* ZnCdS2 (P3m1, trigonal), (0001) biaxial strain, ε = -1.5%: PBE (remark: doubtful) mean electronic relative permittivity 6.119, long-wavelength refractive index (mean over directions) 2.474
* zincblende aluminum arsenide (F-43m, cubic), under 1 GPa pressure: LDA mean electronic relative permittivity 9.488 [measured: AlAs (F-43m) at ambient pressure: electronic permittivity 8.5]